Within DFT-r2SCAN, 155Gd Mössbauer spectroscopy of trigonal GdYO2Se in No. 156 is found to have a Gd IS (vs. SmPd3 source) of 0.51 mm/s, a Gd quadrupole coupling constant of -0.29 mm/s, a principal component of the electric field gradient at the gadolinium site of -0.65 ×10²¹ V/m² and a gadolinium electric field gradient (EFG) asymmetry parameter of 0.01. tetragonal Ru3Ir5 in No. 119 was studied in DFT-r2SCAN, where its avg. Bader vol. (Ru) equals 12.7 Å3 and its avg. Bader vol. (Ir) equals 14.7 Å3.